First-principles data

| Crystal | Case | Method | Remark | ¹⁷O quadrupolar coupling constant C_Q [MHz] |
|---|---|---|---|---|
| amorphous In-Zn mixed oxide with a molar In-to-Zn ratio of 1:5 | O atom (bonded to 1 In and 3 Zn; 3.18 Å from the defect) at an O vacancy holding one H (charge +1; as H on metal; the missing O was bonded to 2 In and 1 Zn; nearest metals Zn at 2.0 Å, In at 2.1 Å, In at 2.5 Å, Zn at 2.8 Å and Zn at 3.2 Å) | HSE06 on r2SCAN geometries | such values missed their lab check; a learned potential made the glass | 2.75 |